Simulation summary

With r²SCAN+rVV10, we obtain for monoclinic KTlCdSe<sub>2</sub> (C2/m, no. 12) an electron effective mass along the c axis of 0.38 m_e, an effective electron mass in the b direction of 0.42 m_e and an electron effective mass perpendicular to the bc plane of 25 m_e.

Calculations on Tm2MgGe2 (P4/mbm) with DFT (r2SCAN) yield a Ge–Ge nearest-neighbor distance of 2.51 Å, a shortest Mg–Ge bond length of 2.83 Å and a shortest Tm–Ge bond length of 2.90 Å.

Calculations on monoclinic La<sub>2</sub>HfO<sub>5</sub> (C2/c, no. 15) with DFT (r2SCAN) yield a mean La Bader volume of 19.1 Å³, a mean Hf Bader volume of 10.2 Å³ and a mean O Bader volume of 14.7 Å³.

Calculations on orthorhombic YAgInSn (Pmmm, no. 47) with DFT (r2SCAN) yield an elastic stiffness constant C<sub>11</sub> of 116 GPa, an elastic stiffness constant C<sub>12</sub> of 55.9 GPa, an elastic stiffness constant C<sub>13</sub> of 50.3 GPa, an elastic stiffness constant C<sub>22</sub> of 121 GPa, an elastic stiffness constant C<sub>23</sub> of 42.4 GPa and an elastic stiffness constant C<sub>33</sub> of 101 GPa.

Calculations on triclinic C<sub>16</sub>H<sub>22</sub>Ce<sub>2</sub>O<sub>14</sub>P<sub>4</sub> (P-1, no. 2) with r²SCAN+rVV10 shifted to the HSE06 gap yield a RI at 589 nm (vibration direction 48° from b) of 1.57, a real part of the refractive index at 589 nm with the electric field 26° off the a axis of 1.69 and a refractive index at 39° from [001] at a wavelength of 589 nm of 1.73.

With r²SCAN+rVV10, we obtain for CsLiBeI4 (P21/m) a ΔH<sub>f</sub> of -1.19 eV/atom.

With DFT (r2SCAN), we obtain for tetragonal CoPd<sub>5</sub>Se (P4/mmm, no. 123) a shortest Pd–Se bond length of 2.56 Å, a shortest Co–Pd bond length of 2.73 Å and a Pd–Pd nearest-neighbor distance of 2.73 Å.

With DFT (r2SCAN), we obtain for monoclinic Hf<sub>2</sub>Cr<sub>3</sub>Mn (C2/m, no. 12) a modulus of rigidity of 74.1 GPa, an elastic modulus of 178 GPa, a transverse contraction ratio of 0.20, a D<sub>calc</sub> of 9.85 g/cm3, a bulk modulus of 99.1 GPa and a universal anisotropy index A^U of 0.14.

Calculations on orthorhombic Ti<sub>2</sub>Zn<sub>2</sub>Al (Cmmm, no. 65) with DFT (r2SCAN) yield an average QTAIM charge of Ti of 0.96 e, an average QTAIM charge of Zn of -0.85 e and an average QTAIM charge of Al of -0.22 e.

Calculations on tetragonal LaZrCo (P4/nmm, no. 129) with DFT (r2SCAN) yield an imaginary part of the dielectric constant due to interband transitions at 0.5 eV of 41, an imaginary part of the dielectric constant due to interband transitions at 0.75 eV of 24, an imaginary part of the dielectric constant due to interband transitions at 1 eV of 20, an imaginary part of the dielectric constant due to interband transitions at 1.25 eV of 21, an imaginary part of the dielectric constant due to interband transitions at 1.5 eV of 27 and an imaginary part of the dielectric constant due to interband transitions at 2 eV of 24.

With DFT (r2SCAN), we obtain for cubic V<sub>6</sub>IrSn (Pm-3, no. 200) a magnetic moment of 0.00 Bohr magnetons per atom.

Calculations on orthorhombic Ta<sub>5</sub>Ru<sub>6</sub>Zn (Cmmm, no. 65) with DFT (r2SCAN) yield an atomic volume of 15.3 Å^3/atom.